DFT results

According to r2SCAN, an O vacancy with 2 N in place of 2 O beside it near the interface of amorphous Al2O3 on amorphous InGaZnO4 (2.4 Å into the a-InGaZnO4 from interface 1) (remark: one site in one model; the glass itself may hold the carrier; involves a charge at which two N have bonded as N2 or its anion; the defect moves or rebonds away from this site; includes a wider rearrangement of the stack; an unsure charge correction; the same calculation in HSE06 missed its lab check) has a transition level above valence band of amorphous InGaZnO4 (+6/+5) of 0.47 eV.

At the PBEsol on HSE06 geometries level, interstitial H (charge -1; 0.1 Å into the Si0.75Ge0.25 from the interface; nearest its centre are H at 0.0 Å, Si at 1.5 Å and O at 2.3 Å) in a stack of Si0.75Ge0.25(110)/SiO2 heterostructure with the Si0.75Ge0.25 epitaxially strained to Si (remark: atoms' shifts narrowly missed their lab check; one small model of the interface) shows an initial-state Si 2p binding-energy shift caused by the defect (one atom 3.2 Å from the defect's centre) of -0.40 eV, an initial-state O 1s binding-energy shift caused by the defect (one atom 3.2 Å from the defect's centre) of -0.25 eV, an initial-state O 1s binding-energy shift caused by the defect (one atom 3.3 Å from the defect's centre) of -0.22 eV, an initial-state Si 2p binding-energy shift caused by the defect (one atom 3.4 Å from the defect's centre, the lower in value of 2 sorts there) of -0.62 eV, an initial-state Si 2p binding-energy shift caused by the defect (one atom 3.4 Å from the defect's centre, the higher in value of 2 sorts there) of -0.21 eV and an initial-state O 1s binding-energy shift caused by the defect (one atom 3.6 Å from the defect's centre) of -0.33 eV.

At the PBEsol ΔSCF on r2SCAN+rVV10 geometries level, a Hf atom (in C9H24HfN3; bonded to 3 N, and to 3 O of the surface) of the adsorbed product of the step O-H* + Hf(NEtMe)4 → O-Hf(NEtMe)3* + HNEtMe on hydroxylated α-Al2O3(0001) (15.3 bridging OH/nm²) (adsorbed at a surface density of 0.73 × 10¹⁴ per cm²) (remark: not checked against measurements; the product may have lower forms; less sure for a transition metal in a compound) shows a core-level Hf 4f7/2 binding-energy shift (relative to Hf bonded to 4 N in gaseous Hf(NEtMe)4) of -0.81 eV.

According to RPBE-D3//r2SCAN+rVV10, the NH2/amorphous HfO2 adsorption system with a bare substrate (molecular adsorption, coverage 0.84 nm⁻²) (remark: not checked against measurements; one small patch, and a learned potential made the glass) has an adsorption energy (negative if bound) of -1.60 eV.

According to LDA, P21/c Hf0.25Zr0.75O2 with 3.12% of the cations replaced by Ti (σ = 0, single SQS configuration, Zr24Hf7TiO64) (remark: not checked against measurements) has a shortest edge of the pseudocubic cell of 5.067 Å, a middle edge of the pseudocubic cell of 5.163 Å and a longest edge of the pseudocubic cell of 5.228 Å.

According to LAK on r2SCAN geometries, rutile-phase GeO2 (space group P42/mnm) with 2.08% of the O atoms replaced by Cl (1.5×10²¹ cm⁻³) (periodic charge-neutral doping, pristine r2SCAN lattice constants, SOC not included) (remark: not checked against measurements) has a dopant scattering potential for electrons (rms matrix element times cell volume, between states 0.73 Å⁻¹ apart and 1.54 eV from the band edge) of 67 eV Å³.

At the r2SCAN+rVV10 with HSE06 band edges level, interstitial Cl in Al4Sb3As [P-43m] (an ordered alloy, with the pure elements as reservoirs) (remark: a lower state may be missing; not checked against measurements) shows a formation energy with Fermi level in mid gap of 0.32 eV and a most stable charge with Fermi level in mid gap of -1 e.

According to HSE06 ΔSCF on r2SCAN+rVV10 geometries, a C atom (in C2H6In; bonded to 3 H and In; one of 2 alike) of the adsorbed product of the step O-H* + InMe3 → O-InMe2* + CH4 on Si0.5Ge0.5(100), with OH on each dimer's Si and H on its Ge, on alternate sides of the row (coverage 0.82 per nm²) (remark: its lab check passed, but had no case like this; one random arrangement of the alloy; the product may have lower forms) has a core-level C 1s binding energy (from the vacuum level of the adsorbate-free surface, calibrated to one measured line) of 288.58 eV.

According to RPBE at r2SCAN's lattice, O on N's site next to Y on Al's site in wurtzite AlN [P63mc] (charge -1, C1 but nearly Cs symmetry, atom: the defect's O, with 3 Al and 1 Y as neighbours) has a single-atom (Einstein) wavenumber (stiffest axis, with all other atoms held) of 738 cm-1.

According to PBEsol on HSE06 geometries, substitutional Te paired with substitutional In in diamond cubic Si (charge 0, spin 1/2, about C3v symmetry, nucleus: Si with 3 Si at 2.33 to 2.34 Å and 1 Te at 2.61 Å, with the most spin, mean of 3 alike) (remark: the cell is far too small for this state) has a net spin on the atom (in its Voronoi cell) of 0.066 electrons.

At the r2SCAN+rVV10 level, one H2 molecule in GeSe in the amorphous state (at the bottleneck of one simulation cell, centered 2.4 Å from the nearest atom of the unperturbed glass, shortest guest–host contact H···Se 2.49 Å) (remark: a learned potential made the glass; the top is approximate, as no saddle converged) shows a length of the hop over the barrier of 3.5 Å, a largest net move of an atom of the glass in the hop over the barrier of 0.4 Å, a barrier of that single hop from its shallower side (at coarser settings) of 0.03 eV and a barrier of that single hop from its deeper side (at coarser settings) of 0.30 eV.

According to PBE0-D3(BJ) on r2SCAN+rVV10 geometries, the reaction La-O + H2 → La-H + H-O of one molecule with one La-O bond in La2Si2O7 in the amorphous state (one site selected for a low-lying transition state and product, d(La–O) = 2.36 Å, ∠La–O–La = 109° and 110° involving this bond, attacked La with 7 O neighbors, leaving O with 3 La) (remark: barely checked against measurements; a learned potential made the glass; probably about 0.2 eV too low, to judge by coupled cluster on molecules; the search is unsure in glasses with a metal; includes the molecule's move from another atom, where it may react more easily; the attacked bond doesn't fully break) has an activation barrier (from the molecule's lowest state beside the bond) of 0.35 eV.